According to DFT (r2SCAN), CeTaO4 (P21/c) has a calculated band gap of 0.84 eV.